We ran r²SCAN on CsRb2Ag3As2 (space group R-3m) (remark: doubtful) and found that its hole mass (harmonic mean over directions) is 0.845 m_e.
When V2Al5Fe (space group P-4m2) is calculated with MACE-MPA-0 (machine-learned potential) (remark: not the ground state), the volume is 13.9 Å³/atom.
When Zn3Ga2Se6 (space group R3) (-1% biaxial strain in the (10-10) plane) is calculated with r²SCAN, the volume is 23.6 Å³/atom.
We ran r²SCAN on Ti3Nb2Mo2 (space group C2/m) and found that its volume is 16.7 Å³/atom.
When Ge4SeS3 (space group Pm) (Pm ordering, 50% unlike pairs) is calculated with r2SCAN+rVV10, the density is 3.986 g/cm³ and the mean distance to the nearest neighbour is 2.429 Å.
When Fe2PtPdNi4 (space group Pmm2) is calculated with MACE-MPA-0 (machine-learned potential), the formation energy is -0.10 eV/atom.
We ran PBEsol on CoPd2 (space group Immm) (up-up-down-down magnetic structure) and found that its mean distance to the nearest neighbour is 2.620 Å.
We ran GW (G₀W₀@r2SCAN) on MgHgZn4Te6 (space group P3m1) and found that its theoretical band gap is 1.50 eV.